* UCs2Br6 (111) surface (space group Fm-3m, #225), t_film = 19.1 Å: rVV10+U (remark: doubtful: it includes the strain energy of another functional's geometry) surface formation energy -0.52 J/m²
* YGe3 (110) surface (space group Cmcm, #63), t_film = 3.9 Å: PBEsol surface formation energy 1.12 J/m²
* Pt2TaMg (110) surface (space group P4/mmm, #123), t_film = 12.1 Å: r2SCAN+SOC (remark: doubtful: it includes the strain energy of another functional's geometry) surface formation energy 2.06 J/m²
* Pt3Sc2Mg2 (11-20) surface (space group R-3m, #166), t_film = 9.1 Å: PBEsol surface formation energy 1.36 J/m²
* Y2Ni2Ga (space group Immm), (100) surface, 4.1 Å film: HSE12s (remark: doubtful: it includes the strain energy of another functional's geometry) surface formation energy 1.35 J/m²
* SbAlTe3 (010) surface (space group P2_1/m, #11), t_film = 6.1 Å: PBEsol surface formation energy 0.30 J/m²
* WNb2TaC4 (11-20) surface (space group R3m, #160), t_film = 7.8 Å: PBEsol surface formation energy 3.29 J/m²
* Ga2Au3Pd3 (10-10) surface (space group P-62m, #189), t_film = 18.3 Å: HSE06 (remark: doubtful: it includes the strain energy of another functional's geometry) surface formation energy 1.17 J/m²
* Hf2Y2N3 (010) surface (space group C2/m, #12), t_film = 6.7 Å: HSE06 (remark: doubtful: it includes the strain energy of another functional's geometry) surface formation energy 1.95 J/m²
* AlZn2MgCa (100) surface (space group I-4m2, #119), t_film = 6.3 Å: LDA (remark: doubtful: it includes the strain energy of another functional's geometry) surface formation energy 1.03 J/m²
* ZnPtRhSc (110) surface (space group F-43m, #216), t_film = 4.4 Å: vdW-DF2 (remark: doubtful: it includes the strain energy of another functional's geometry) surface formation energy 0.99 J/m²
* WTaSi4 (110) surface (space group P4/mmm, #123), t_film = 9.1 Å: MS0 (remark: doubtful: it includes the strain energy of another functional's geometry) surface formation energy 2.46 J/m²